First-principles data

LaPtGe2Si (space group I4mm) by GGA-PBEsol → DOS within ~0.2 eV of E<sub>F</sub> 0.274 states/eV per atom
rhombohedral SbCrO<sub>3</sub> (space group R3c) by GGA-PBEsol → calculated band-gap energy 1.4 eV